DFT results

| crystal | symmetry | system | method | remark | defect formation energy [eV] |
|---|---|---|---|---|---|
| TaTiN$_2$ | I4$_1$/amd | neutral tantalum vacancy defect, reconstructed configuration, one Ti moved to give V_Ti + Ti_Ta, Ta removed to a reservoir of the pure element | PBEsol on rescaled r2SCAN geometries | not checked against measurements; the real crystal is probably full of vacancies, unlike this ideal one | 0.64 |